First-principles data

Formula  Case  Theory  Average Zr–O(ligand) bond length [Å]  Average Zr–OH bond length [Å]  Zr–water bond distance (avg.) [Å]  Number of solute–outer water hydrogen bonds with the solute as donor  Number of H-bonds accepted by the solute from the outer waters
[Zr(O$_{2}$)(OH)$_{2}$(H$_{2}$O)$_{2}$] (solvent: water)  roughly trigonal prismatic, singlet, ligand bound by 2 O; ligand, in any protonation state: peroxide  B3LYP-D4/C-PCM with 12 explicit outer waters  2.042  2.047  2.258  6  6